Calculated properties

a-In-Ga-Zn-O (In:Ga:Zn = 3:1:2) containing an H_i defect, average of O sites with first-shell composition In2Zn2 by r²SCAN (remark: a learned potential made the glass; not checked against measurements) -> ΔE vs the average O site for the +1 charge state 0.02 eV
Σ15 (5-12)[11-2] symmetric tilt grain boundary in fcc Au by PBEsol + SOC + Landauer transport (remark: the same calculation in r2SCAN missed its lab check) -> specific resistance (resistance × area) 0.255 fΩ m², average electron reflection coefficient 18.4 %, Landauer conductance per unit cross-sectional area 0.7217 ×10¹⁵ S/m²